the cadmium zinc telluride CdZnTe2 (P3m1) was studied in DFT-r2SCAN, where its ΔH_f equals -0.54 eV per atom. Within PET-OMat-S (machine-learned potential), Mg2Pb2S3Se (P3m1) is found to have a ΔH_f of -0.85 eV per atom. Within DFT-PBEsol, the scandium yttrium aluminum arsenide ScYAl2As4 (I4/mmm) is found to have a ΔH_f of -0.73 eV per atom. Within DFT-PBE, cubic perovskite NiRbF3 is found to have a ΔH_f of -2.15 eV per atom. the palladium nickel silicide Pd2NiSi6 (P-3m1) was studied in LAK (remark: doubtful: it includes the strain energy of another functional's geometry), where its ΔH_f equals 0.01 eV per atom. the lithium chromium selenide Li2CrSe2 (P-4m2) was studied in DFT-PBEsol, where its ΔH_f equals -0.72 eV per atom. Within DFT-PBEsol, PbGeSi10 (Cm) (remark: doubtful: it includes the strain energy of another functional's geometry) is found to have a ΔH_f of 0.12 eV per atom. HfNbN2 (C2/m) was studied in DFT-PBEsol, where its ΔH_f equals -1.63 eV per atom. the scandium aluminum oxide ScAlO3 (Cm) was studied in DFT-r2SCAN (remark: doubtful: it includes the strain energy of another functional's geometry), where its ΔH_f equals -3.45 eV per atom. Within DFT-r2SCAN, Al2GaP2As (Imm2) is found to have a ΔH_f of -0.64 eV per atom. NbSTe (R3m) was studied in optB88-vdW, where its ΔH_f equals -0.82 eV per atom. CdSc2PbO6 (P-6m2) was studied in MACE-MPA-0 (machine-learned potential), where its ΔH_f equals -2.10 eV per atom.